When the reaction MoOF3* + H2 → MoHOF2* + HF on methyl-functionalized amorphous SiO2 representing SiOCH (Si-CH3 density 2.8 nm⁻², OH density 1.4 nm⁻²) after the surface reaction O-H* + MoOF4 → O-MoOF3* + HF (1.45 nm² supercell, gas pressure 10 Pa) is calculated with transition-state theory on r2SCAN+rVV10 (remark: not checked against measurements; one patch of a glass that a learned potential made; the reference surface relaxed to a lower form; the slab may have a lower form), the log10 of the net rate per site in s⁻¹, ignoring competing reactions (150 °C) is -15.0, the log10 of the net rate per site in s⁻¹, ignoring competing reactions (250 °C) is -11.6, the log10 of the net rate per site in s⁻¹, ignoring competing reactions (350 °C) is -9.4 and the log10 of the net rate per site in s⁻¹, ignoring competing reactions (450 °C) is -7.7. When anatase TiO2 with 1 La for Ti and 1 Cl for O in 8 formula units (lowest arrangement found, stress-free, space group Cm) is calculated with r2SCAN+rVV10 (remark: not checked against measurements; the anatase cell is partly reconstructed; its symmetry isn't settled), the mean bond length of La is 2.406 Å, the shortest bond of La is 2.270 Å, the effective coordination number of La is 5.4, the largest displacement of La from its ideal site is 1.49 Å, the mean bond length of Ti is 1.903 Å and the shortest bond of Ti is 1.764 Å. We ran B2GP-PLYP-D3(BJ)//ωB97X-D3(BJ) on the reaction HfCl2Br2(g) + e⁻ → HfClBr2⁺(g) + Cl(g) + 2e⁻ (remark: not checked against measurements) and found that its thermochemical threshold energy at 0 K is 12.85 eV. We ran r2SCAN+rVV10//rev-vdW-DF2 on the reaction HCO* → CH* + O* on Ru(10-15) (remark: not checked against measurements) and found that its reaction energy (each species adsorbed separately) is -1.07 eV. When polar orthorhombic (Pca21) Hf0.5Zr0.5O2 with Ta on 6.25% of the cation sites and N on 3.12% of the anion sites (stress-free, one quasi-random Hf15Zr15Ta2O62N2 cell, uniform polarization reversal with oxygen crossing the cation planes, through Pbcm) is calculated with LDA (remark: not checked against measurements), the switching barrier is 150.6 meV per formula unit, the energy of the reversed state relative to the start, with the dopants left in place is 5.5 meV per formula unit and the spontaneous polarization (half the charge switched along c) is 66.7 μC/cm². When the process MoO2(NH3)Cl2(a) → MoO2(HCl)(NH2)Cl(a) on a β-Mo2N(001) slab terminated by Mo/N is calculated with r2SCAN+rVV10//rev-vdW-DF2 (remark: this method puts whole depositions too far uphill), the reaction energy (each species adsorbed separately) is 1.36 eV. We ran optB88-vdW//r2SCAN+rVV10 on an inhibitor layer of methanesulfonic acid (bound by MeSO3H → CH3SO3* + ½ H2) on bare TiN(100) (1.78 nm² cell) (remark: r2SCAN+rVV10 missed its lab check on layers' densities and losses) and found that its saturation coverage (until sites run out or further molecules gain over 2.0 eV less than the first) is 5.6 molecules per nm². When a vacancy of Cu in Cu2O [Pn-3m] (charge -1, atom: O with 3 Cu at 1.81 to 1.82 Å, 1.6 Å from the defect) is calculated with HSE06 ΔSCF on r2SCAN geometries (remark: such values missed their lab check), the core-level O 1s binding-energy shift (relative to the perfect crystal) is -1.94 eV. We ran rev-vdW-DF2//r2SCAN+rVV10 on HfCl4 adsorbed on amorphous Si3N4 with surface densities of 4.3 NH2 and 4.3 NH per nm² (lateral cell area: 1.16 nm²) (remark: not checked against measurements; one patch of a glass that a learned potential made; the slab has a lower form) and found that its molecular adsorption energy (negative if bound) is -1.84 eV. When an In atom (neighbours O at 2.10, 2.11, 2.12, 2.13 and 2.16 Å; H at 2.09 Å; nearest metal Zn at 3.10 Å; 2.09 Å from the defect) at interstitial H (charge 0; as H on metal; nearest metals Zn at 1.7 Å, In at 2.1 Å, Zn at 2.4 Å, Zn at 2.9 Å and In at 3.0 Å) in amorphous In-Zn mixed oxide with a molar In-to-Zn ratio of 1:1 is calculated with LAK on r2SCAN geometries (remark: a learned potential made the glass; the structure isn't a minimum in HSE06; the isotropic part lacks core polarization; this form is never the stable one in HSE06), the isotropic ¹¹⁵In hyperfine coupling is -182 MHz, the principal ¹¹⁵In hyperfine value (smallest in size) is -158 MHz, the principal ¹¹⁵In hyperfine value (middle in size) is -194 MHz and the principal ¹¹⁵In hyperfine value (largest in size) is -195 MHz. We ran harmonic transition-state theory on rev-vdW-DF2 on CH3CH_ad → CH2CH_ad + H_ad on RhSi(011) (MnP-type, Si-terminated, axes b < a < c) (remark: this method missed its lab check on barriers) and found that its log10 of the forward rate constant in s⁻¹ (200 °C) is 4.7, its log10 of the forward rate constant in s⁻¹ (300 °C) is 6.1, its log10 of the forward rate constant in s⁻¹ (400 °C) is 7.1 and its log10 of the backward rate constant in s⁻¹ (300 °C, per site at unit coverages) is 6.5. We ran r2SCAN on the Mg-H pair (Mg_Zr–H_i) in monoclinic ZrO2 (q = -1) (remark: such values missed their lab check) and found that its initial-state O 1s binding-energy shift from the perfect crystal (one atom 1.4 Å from the defect's centre) is 0.57 eV, its initial-state O 1s binding-energy shift from the perfect crystal (one atom 1.6 Å from the defect's centre) is -0.50 eV, its initial-state O 1s binding-energy shift from the perfect crystal (one atom 2.3 Å from the defect's centre) is -0.58 eV, its initial-state O 1s binding-energy shift from the perfect crystal (one atom 2.5 Å from the defect's centre) is -0.59 eV, its initial-state O 1s binding-energy shift from the perfect crystal (one atom 2.7 Å from the defect's centre) is -0.57 eV and its initial-state O 1s binding-energy shift from the perfect crystal (one atom 2.9 Å from the defect's centre) is -0.64 eV. When a gallium–nitrogen divacancy (V_Ga–V_N) in hexagonal GaN (total spin moment of 1 μB in the +1 charge state and 0 μB in the 0 charge state) is calculated with HSE06 + one-dimensional multiphonon theory (remark: the carrier changes its orbital on the way; from an extrapolated curve; depends on where the coupling is taken; such values missed their lab check badly, and real capture can be far faster), the direct multiphonon capture cross-section at 300 K (hole capture at charge 0) is 1.9e-16 cm², the direct multiphonon capture cross-section at 150 K (hole capture at charge 0) is 1.3e-16 cm², the direct multiphonon capture cross-section at 450 K (hole capture at charge 0) is 3.3e-16 cm², the direct multiphonon capture coefficient at 300 K (hole capture at charge 0) is 1.9e-09 cm³/s and the activation energy of the capture cross-section near 300 K (hole capture at charge 0) is 0.03 eV. When the bimolecular gas-phase exchange Rh(CH2CHCH2)3 + SiH2Cl2 → Rh(CH2CHCH2)2Cl + SiH2ClCH2CHCH2 is calculated with ωB97X-D3(BJ), the Rh-C distance (reacting bond in the first reactant) is 2.13 Å, the Rh-C Mayer bond order (reacting bond in the first reactant) is 1.77, the Hirshfeld charge on the Rh in the first reactant is 0.39 e, the Si-Cl distance (reacting bond in the second reactant) is 2.04 Å, the Si-Cl Mayer bond order (reacting bond in the second reactant) is 1.18 and the Hirshfeld charge on the Si in the second reactant is 0.35 e. When the reaction GaCl(g) → GaCl* (adsorption of a growth species) on H-covered InP(001)-2×2 (one H on each dimer, 1.39 nm² cell) is calculated with r2SCAN+rVV10, the change in the cell's outward dipole (with the molecule adsorbed, from the slab before adsorption) is -0.02 e Å. When intact adsorbed WCl6 on bare RuAl(110) (coverage 1.00 per nm²) is calculated with r2SCAN on r2SCAN+rVV10 geometries (remark: at best metastable, as a reacted form is lower), the work function with the adsorbate is 5.47 eV. We ran HSE06 on r2SCAN geometries on an O atom (bonded to 1 In, 1 Ga and 1 Zn; 3.53 Å from the defect) at interstitial H (charge -1; as H on metal; nearest metals Ga at 1.5 Å, Ga at 2.8 Å, Zn at 3.0 Å, Ga at 3.1 Å and Zn at 3.7 Å) in low-density amorphous InGaZnO4 (5.24 g/cm³) (remark: such values missed their lab check; a learned potential made the glass; usually not the lowest form at this charge) and found that its quadrupole coupling C_Q of ¹⁷O is 5.55 MHz. We ran r2SCAN on polar orthorhombic (Pca21) ZrO2 with Sc on 6.25% of the cation sites and compensating vacancies on 1.56% of the O sites ((111) film at -1% biaxial strain, one quasi-random Zr30Sc2O63 cell, single domain, axis 1 the long one and 3 along the polarization as counted from fluorite) (remark: not checked against measurements) and found that its piezoelectric constant d33,f of a clamped film (along its normal) is -2.31 pm/V. When the first transition state in the aqueous cleavage of the Si-Si bond of Si(OSiH3)2(SiH3)-SiH3 (a cluster model of silicon under its native oxide) by HF2⁻ (3 further explicit waters, etchant at 1 mol/L, associative path; at this point: Si-F forms) is calculated with ωB97M-V/SMD//B3LYP-D4, the Si-Si Wiberg bond order (bond to the leaving group) is 0.92, the intrinsic atomic orbital charge on the central Si is 1.08 e, the intrinsic atomic orbital charge on the leaving Si is 0.33 e and the Si-F Wiberg bond order (forming bond) is 0.18. We ran ωB97M-V/SMD//B3LYP-D4 on the first transition state in the aqueous cleavage of the Si-N bond of Si(NH2)3-NH2 (a cluster model of silicon nitride) by F⁻ with NH4⁺ (3 further explicit waters, etchant at 1 mol/L, its parts already together, associative path; at this point: Si-F forms) and found that its Si-N Wiberg bond order (bond to the leaving group) is 0.80, its intrinsic atomic orbital charge on the central Si is 1.74 e, its intrinsic atomic orbital charge on the leaving N is -1.00 e and its Si-F Wiberg bond order (forming bond) is 0.18. We ran r2SCAN+rVV10 on wz-AlN with a cation-site Sc concentration of 41.7% (+1% biaxially strained (0001) film, disorder represented by a single Al28Sc20N48 SQS, concerted polarization flip through the flat-layered hexagonal structure) (remark: this method missed its lab check; real films switch at far lower fields) and found that its intrinsic coercive field from the path's steepest slope (forward) is 13.3 MV/cm and its intrinsic coercive field from the path's steepest slope (backward) is 13.5 MV/cm. We ran scalar-relativistic r2SCAN on an isolated neutral B–Mg atom pair (for the lowest state found, signed by the polarity of the magnesium end) and found that its dipole moment (0.07 Å apart) is -0.77 D, its dipole moment (0.1 Å apart) is -1.26 D, its dipole moment (0.125 Å apart) is -1.58 D, its dipole moment (0.15 Å apart) is -1.81 D, its dipole moment (0.2 Å apart) is -2.01 D and its dipole moment (0.25 Å apart) is -2.72 D. We ran HSE06-D3(BJ)//r2SCAN+rVV10 on the reaction [CH3O3S]* + MoCl5 → Cl* + [CH3O3S]MoCl4 at a full inhibitor layer of methanesulfonic acid (bound by MeSO3H + OH* → CH3SO3* + H2O; 3.6 per nm²) on amorphous Al2O3 with 7.2 OH per nm² (1.11 nm² cell) (remark: not checked against measurements; one patch of a glass that a learned potential made; the slab has a lower form) and found that its reaction energy (from the separated reactants to the separated products) is 0.87 eV. When gaseous NF2Br (name: bromodifluoroamine) is calculated with B2GP-PLYP-D3(BJ)//ωB97X-D3(BJ) (remark: not checked against measurements; not a one-electron transition, so may not be a spectrum's first strong band), the anion vertical detachment energy (the anion is in loosely held pieces) is 3.34 eV. We ran a collision-limit estimate on CCSD(T)//PBE0-D3(BJ) on the gas-phase reaction SiH3(OSiMe3) → SiH3 + OSiMe3 (remark: not checked against measurements) and found that its log10 of an upper bound on the high-pressure rate constant in s⁻¹ (200 °C) is -41.1, its log10 of an upper bound on the high-pressure rate constant in s⁻¹ (300 °C) is -30.7 and its log10 of an upper bound on the high-pressure rate constant in s⁻¹ (400 °C) is -23.3. When Ba [Fm-3m] (r2SCAN-relaxed structure) is calculated with HSE06 + Boltzmann transport with a constant mean free path (remark: the same calculation in r2SCAN missed its lab check; this method found a gap on its coarse mesh, which may be false; the lattice has imaginary phonons at 295 K in one or more functionals), the ordinary weak-field Hall coefficient at 295 K (negative if electron-like) is 41.0 ×10⁻¹⁰ m³/C. When Te_Se in free-standing monolayer 1T-SnSe2 is calculated with HSE06 (remark: the defect holds the carrier little better than the perfect sheet does; one charge is never the lowest in HSE06 (negative U); such values missed their lab check), the transition level above valence band (+1/0) is -0.05 eV, the transition level below conduction band (+1/0) is 1.57 eV and the transition level relative to the vacuum level (+1/0) is -6.63 eV. When an Ag-on-Al substitution in CuAu-I AlGaAs2 (ordered alloy) is calculated with HSE06, the lowest stable charge is -2 e. We ran RPBE on SnAuCu [I4/mmm] and found that its lattice constant a is 4.2151 Å and its lattice constant c is 13.0937 Å. When a vacuum-separated Hf0.5Zr0.5O2 (110) slab containing 2 cation planes and constructed from the tetragonal structure (space group P42/nmc) (3.6 × 3.6 × 5.2 Å cell setting, Hf/Zr ordered in alternate layers, 2 O removed per 26 Å² of each surface and 2 F added per atom removed) is calculated with r2SCAN+rVV10 (remark: not checked against measurements; the film left that phase as it relaxed, and what it became depends on the search), the change from the bulk in the spacing between cation layers 1 and 2 (counted from the surface, mean of both faces) is 11.3 %. When the gas-phase reaction NiHF → Ni + HF is calculated with transition-state theory on ωB97M(2)//PBE0-D3(BJ) (remark: not checked against measurements), the log10 of the high-pressure rate constant in s⁻¹ (200 °C) is -6.7, the log10 of the high-pressure rate constant in s⁻¹ (300 °C) is -3.2 and the log10 of the high-pressure rate constant in s⁻¹ (400 °C) is -0.7. We ran rev-vdW-DF2 on an adlayer of atomic Sc on Al/Sc-terminated Al3Sc(111) (1.16 nm² cell) and found that its work function (0.9 per nm²) is 3.62 eV, its mean Bader charge per adsorbate (0.9 per nm²) is 0.86 e, its work function (8.6 per nm²) is 3.63 eV, its mean Bader charge per adsorbate (8.6 per nm²) is 0.48 e, its work function (10.3 per nm²) is 3.72 eV and its mean Bader charge per adsorbate (10.3 per nm²) is 0.38 e.